First-principles data

1. the aqueous cleavage of the Zr-O bond of ZrF3-OZr(OH)3 (a cluster model of ZrO2) by OH⁻, 3 further explicit waters, etchant at 1 mol/L, hydrolysis: LC-ωPBE-D3(BJ)/SMD//B3LYP-D4 (remark: this method missed its lab check; includes the metal's uptake of water; the metal may hold too few waters; forms with a further bridge, which can be much lower, were left out) ΔG of the reactant complex vs. separated reactants (25 °C) -155.5 kJ mol⁻¹, Gibbs free energy of activation for Zr–O bond cleavage at 25 °C relative to the separated reactants -91.0 kJ mol⁻¹
2. hafnium zirconium oxide HfZrO₄ [Pc], complex of F incorporated on the O sublattice and N incorporated on the O sublattice, polar orthorhombic phase, Hf and Zr in alternate (001) planes, charge -1, spin 1/2, on the O site with 1 Hf and 2 Zr at a mean 2.11 Å and the O site with 2 Hf and 2 Zr at a mean 2.19 Å, about C1 symmetry, nucleus: Zr with 6 O at 2.11 to 2.41 Å and 1 F at 2.17 Å, with the most spin: DD-PBE0 on HSE06 geometries atomic spin population (Voronoi partitioning) 0.429 electrons
3. alpha-Bi₂Te₃, interstitial Au: r²SCAN+rVV10 net atomic charge of Au from Bader analysis, defect charge state +1 -0.30 e, net atomic charge of Au from Bader analysis, defect charge state -1 -0.43 e
4. adsorbed COOH on Ir(111) with preadsorbed PF₃ at 2.9 per nm², 1.03 nm² cell: rev-vdW-DF2 shortest O-Ir distance (adsorbate O, surface Ir) 2.18 Å, shortest C-Ir distance (adsorbate C, surface Ir) 1.99 Å, r_max(O–C), adsorbate-internal bonds 1.33 Å, adsorbate O–H bond length 0.98 Å
5. cubic Y2O3 [Ia-3], Ni on Y's site, on the Y site with 6 O neighbours at a mean 2.28 Å, net spin 2 μB at charge -1 and 1 μB at charge -2, in a metastable form at charge -1: DD-r²SCAN (remark: one vibration describes it poorly; a real capture probably passes through an excited state; from an extrapolated curve; such barriers missed their lab check, and real ones can be far lower) Marcus electron-capture barrier, q = -1 0.05 eV
6. amorphous In-Ga-Zn oxide (In:Ga:Zn = 1:2:1), Ga atom (bonded to 5 O; 3.89 Å from the defect) at interstitial H (charge +1; as a hydroxyl; nearest metals Ga at 2.5 Å, In at 2.7 Å, In at 3.0 Å, Zn at 3.0 Å and Ga at 3.1 Å): HSE06 on r²SCAN geometries (remark: such values missed their lab check; a learned potential made the glass) C_Q (e²qQ/h) of ⁷¹Ga 14.8 MHz
7. amorphous InGaZnO4 (cooled at 3 K/ps), Zn atom (bonded to 4 O at 1.92 to 2.05 Å), defect-free, quenched sample 6: HSE06 on r²SCAN geometries (remark: such values missed their lab check; a learned potential made the glass) ⁶⁷Zn quadrupolar coupling constant C_Q 36.0 MHz
8. Zn on Al's site near the interface of amorphous Al2O3 on amorphous InGaZnO4, 4.9 Å into the amorphous Al2O3 from interface 2, at a site bonded to 5 O: r²SCAN (remark: one site in one model; shallow levels aren't counted) stable charge state at the a-InGaZnO₄ VBM 0.00 e, equilibrium defect charge in the n-type limit, EF = EC of amorphous InGaZnO₄ -1 e
9. gas-phase protolysis MnCp2 + HCOOH → Mn(HCOO)Cp + CpH: ωB97M-V//ωB97X-D3(BJ) (remark: this method missed its lab check on activation energies; a ground state's spin is unsure) activation enthalpy at 298 K (from separated reactants, sextet path) -2.9 kJ/mol
10. Ga₂O₃ (amorphous), Ga atom (bonded to 4 O; 2.62 Å from the defect) at an O vacancy holding one H (charge +1; as H on metal; the missing O was bonded to 3 Ga; nearest metals Ga at 1.9 Å, Ga at 2.2 Å, Ga at 2.6 Å, Ga at 2.7 Å and Ga at 2.9 Å): r²SCAN (remark: not checked against measurements; a learned potential made the glass; without the cell's charged background, about 0.2 eV higher per unit of positive charge; with the core hole its sign may differ) initial-state contribution to the Ga 1s binding energy shift from the average over Ga atoms in the defect-free film 0.53 eV, change in the atom's initial-state Ga 1s binding energy on introducing the defect 0.33 eV
11. bulk GaP (F-43m) in which 3.12% of the phosphorus sites are occupied by selenium (impurity density 7.7×10²⁰ cm⁻³), periodic array of neutral dopants, at the undoped r2SCAN lattice, no spin-orbit coupling: HSE06 on r²SCAN geometries (remark: this method missed its lab check) calculated change in the gap between the host-like VBM and CBM on doping -0.038 eV
12. MgO [Fm-3m], Sc on Mg's site next to a vacancy of Mg, charge 0, spin 1/2, about Cs symmetry, nucleus: O with 6 Mg at 2.08 to 2.15 Å, 2.94 Å from the atom with the most spin: r²SCAN on HSE06 geometries (remark: HSE06, which gave the structure, may spread the hole too far; in a test radical the isotropic part was over 25% off the all-electron value) isotropic ¹⁷O hyperfine constant A_iso -2.93 MHz, uniaxial hyperfine constant b of the oxygen-17 nucleus (A∥ = a + 2b) -4.92 MHz
13. monoclinic HfO₂, complex of Mg incorporated on the Hf sublattice and the O vacancy, on the O site with 3 Hf neighbours at a mean 2.08 Å, net spin 0 μB at charge +2 and 1 μB at charge +1: HISS (remark: one charge is never the lowest (negative U); the carrier changes its orbital on the way; one vibration describes it poorly; from an extrapolated curve; such barriers missed their lab check, and real ones can be far lower) classical electron capture barrier at charge +2 from the configuration coordinate diagram 0.00 eV, Marcus electron-capture barrier, q = +2 0.05 eV
14. non-crystalline In–Ga–Zn oxide with [In]:[Ga]:[Zn] = 3:1:1, O atom (bonded to 3 In and 1 Zn at 1.97 to 2.24 Å), defect-free, quenched sample 8: r²SCAN (remark: such values missed their lab check; a learned potential made the glass) ¹⁷O quadrupolar coupling constant C_Q -1.61 MHz, quadrupolar asymmetry 0.79
15. aqueous [Sn(HPO4)(OH)(H2O)]⁻, distorted trigonal pyramidal, singlet, ligand bound by 1 phosphoryl O, protonated at phosphoryl O; ligand, in any protonation state: phosphate: ωB97M-V/SMD//B3LYP-D4 with no outer waters IAO charge on Sn 1.14 e, intrinsic atomic orbital (IAO) charge of the HPO₄ ligand -1.64 e, q_IAO(OH ligand) -0.55 e, IAO charge on the water ligand 0.04 e, intrinsic atomic orbital (IAO) charge of the most positive hydrogen 0.418 e
16. amorphous Al₂O₃/amorphous In₃GaZn₂O₈ heterostructure, Ga atom (bonded to 4 O at 1.81 to 1.87 Å; 3.4 Å from the defect's centre; 0.2 Å into the amorphous In3GaZn2O8 from the interface) at an O vacancy with added NH (charge +3; spin moment 1 μB; 1.0 Å into the amorphous In3GaZn2O8 from the interface) in a stack: HSE06 ΔSCF (remark: atoms' shifts narrowly missed their lab check; one small model of the interface; the mean of any spin-split line; includes a wider rearrangement of the stack; atoms move off their sites) Ga 2p core-electron binding energy shift (ΔCEBE), zeroed at the interior average of the amorphous In₃GaZn₂O₈ film without the defect 0.63 eV